At the r²SCAN+rVV10+SOC level, PbGeS2 (Amm2) shows a formation energy of -0.42 eV/atom.